gamma-Y₂Si₂O₇ in P2₁/c, conduction electrons by HSE06+SOC → maximum S²σ/τ at 300 K 2.9 ×10¹⁰ W/(m K² s), maximum S²σ/τ at 600 K 8.0 ×10¹⁰ W/(m K² s), maximum S²σ/τ at 900 K 14 ×10¹⁰ W/(m K² s)
ZnPdPt2O6 in Cmmm, at 600 K by DFT-r2SCAN → a-axis κ_ph within one 100 nm crystallite 4.8 W/(m·K), lattice thermal conductivity along the b axis within a single 100 nm grain 4.3 W/(m·K), phonon thermal conductivity in the c direction inside one 100 nm grain 8.5 W/(m·K)
monoclinic Zn₃Sb₂ in C2/m by r2SCAN+rVV10 (remark: without LO-TO splitting) → ω_max(Γ) 235 cm-1
monoclinic Ca₂VO₃(AsO₄) in Cm, positive charge carriers (holes) by r2SCAN+SOC → Seebeck coefficient α for a doping density of 1e+18/cm³ at 300 K 673 μV K⁻¹, Seebeck coefficient α for a doping density of 1e+19/cm³ at 300 K 475 μV K⁻¹, Seebeck coefficient α for a doping density of 1e+20/cm³ at 300 K 283 μV K⁻¹, Seebeck coefficient α for a doping density of 1e+21/cm³ at 300 K 131 μV K⁻¹
monoclinic YBiS₃ in P2₁/m by HSE06+SOC → intrinsic Seebeck coefficient along the direction of highest electrical conductivity at 900 K -494 μV K⁻¹, Seebeck coefficient α without doping (second most conductive axis, T = 900 K) 489 μV K⁻¹, thermopower S at 900 K (undoped, direction of third-highest electrical conductivity) 1029 μV K⁻¹
monoclinic Ca(H₂PO₂)₂ in C2/c by r2SCAN+rVV10 → maximum phonon frequency 2434 cm-1, DOS-weighted average phonon frequency ω_av 779 cm-1, Debye temperature from the mean lattice vibrational frequency 1494 K, largest phonon band gap 1141 cm-1, zero-point vibrational energy 144.8 meV atom⁻¹, c_v at 298 K 0.854 kJ/(kg K)
AlTi3N4 in Pm-3m by DFT-r2SCAN → dν/dP of the highest-wavenumber mode 3.4 cm-1/GPa, mode gamma of the highest-energy phonon 1.65, minimum phonon Gruneisen parameter with a low-frequency cutoff of 50 cm-1 1.08, K 286 GPa
orthorhombic Mg₃WN₄ in Pmn2₁ by DFT-r2SCAN → fixed-lattice el-ph contribution to dE_g/dT at 300 K -0.62 meV/K, electron-phonon zero-point renormalization of the band gap (fixed lattice) -437 meV, phonon-induced band gap shift at 300 K (fixed lattice, including zero-point motion) -545 meV
triclinic ZnGa₂Te₂Se₂ in P1, T = 600 K by r2SCAN+rVV10 → lattice thermal conductivity along the a axis 2.8 W/(m·K), lattice thermal conductivity along the b axis 3.0 W/(m·K), κ_lat (c axis) 3.5 W/(m·K)
Ca2FeSbO6 in P21/c by r2SCAN+U → Ca rms displacement from equilibrium along a, ⟨u_a²⟩^(1/2), at 298 K 0.079 Å, rms displacement of Ca along the b axis at 298 K 0.078 Å, rms thermal displacement of Ca atoms parallel to c at 298 K 0.082 Å, Fe rms displacement from equilibrium along a, ⟨u_a²⟩^(1/2), at 298 K 0.063 Å, rms displacement of Fe along the b axis at 298 K 0.063 Å, rms thermal displacement of Fe atoms parallel to c at 298 K 0.062 Å
tetragonal BaLa₂Se₄ in I-42d by r2SCAN+rVV10 and r2SCAN → electron–LO-phonon coupling constant α_e 1.56, binding energy of the electron polaron 37 meV, e⁻ polaron eff. mass 0.80 m_e, average energy of the polar longitudinal-optic modes 23 meV
rhombohedral Ag₂PtF₆ in R-3, positive charge carriers (holes) by HSE06+SOC (remark: The holes are so heavy that they may hop rather than move in bands, which the calculation assumes) → Seebeck coefficient α for a doping density of 1e+18/cm³ at 600 K 904 μV K⁻¹, Seebeck coefficient α for a doping density of 1e+19/cm³ at 600 K 706 μV K⁻¹, Seebeck coefficient α for a doping density of 1e+20/cm³ at 600 K 507 μV K⁻¹, Seebeck coefficient α for a doping density of 1e+21/cm³ at 600 K 309 μV K⁻¹